Calculated properties

| crystal | space group | case | functional | result |
|---|---|---|---|---|
| tetragonal Ba₃ScPt₂Zn₂O₃ | No. 129 | species: H2O O2 | r2SCAN | energy release (−ΔE) on reactive uptake of H₂O 3.88 eV per molecule; relative mass taken up as H₂O in the first step 1.0 %; energy release (−ΔE) on reactive uptake of O₂ 9.51 eV per molecule; relative mass taken up as O₂ in the first step 1.1 % |
| orthorhombic Ba₂HfZrN₄ | No. 51 | species: H2O | r2SCAN | energy release (−ΔE) on reactive uptake of H₂O 2.69 eV per molecule; relative mass taken up as H₂O in the first step 4.5 % |
| α-Al2O3 | R-3c | species: H2O | r2SCAN | energy release (−ΔE) on reactive uptake of H₂O 0.95 eV per molecule; relative mass taken up as H₂O in the first step 17.7 % |